[r²SCAN+rVV10] near-interface V_W in a-HfO₂/1L WSe₂, 3.2 Å into the monolayer WSe2 from interface 2, at a site bonded to 6 Se (remark: one site in one model; shallow levels aren't counted; the carrier is trapped on other atoms nearby; a broken-symmetry spin state): charge state of lowest formation energy for EF at the WSe₂ monolayer VBM = 0.00 e, stable defect charge at EC − EF = 0 in 1L WSe₂ = -4 e